formula	space group	system	functional	ionization potential (IP) [eV]
ordered ZrSe0.25S1.75	-	2D sheet	PBE	6.30
PbSnO3	Cmcm	(110) surface, 6.2 Å film	PBEsol	5.50
Ca4PSbO	I4mm, tetragonal	(100) surface, d_slab = 9.1 Å	HSE06@PBE	2.87
KAuS	Cmcm, orthorhombic	(100) surface, d_slab = 9.4 Å	WC	4.18
ordered AlP0.2As0.6Sb0.2	Imm2, orthorhombic	(010) surface, d_slab = 4.1 Å	PBEsol	5.08
ordered In0.5Al0.5N	-	(010)-oriented film, thickness ≈ 12 Å, indices referred to the ordered cell, Sc substituted for the outermost In	PBEsol	3.61
Al3Sb2As	P3m1	(11-20) surface, 4.3 Å film	SCAN	5.51
Rb2S3	Cmc21, orthorhombic	(100) surface, d_slab = 11.0 Å	PBE+D3(BJ)	4.52
ordered Hf0.5Zr0.5O2	Pmmn, orthorhombic	(100) surface, d_slab = 7.2 Å	PBE	5.92
ordered Mg0.5Zn0.5O	P3m1, trigonal	(11-20) surface, d_slab = 8.2 Å	PBEsol	5.76
LiInAsCl	R3m	(11-20) surface, 6.3 Å film	revPBE	4.76
AgBP2S6	C2, monoclinic	2D sheet, 3L	PBEsol	5.72